Calculated properties

NaMnInS₃ (space group Cmcm) was studied in r2SCAN meta-GGA, where its mass per unit volume equals 3.63 g/cm^3, its energy above the convex hull of competing phases equals 115 meV atom⁻¹ and its cohesion energy equals 3.59 eV atom⁻¹.

Within r2SCAN meta-GGA, CrNiP₂ (space group P2₁/m) is found to have an E_form of -0.47 eV atom⁻¹.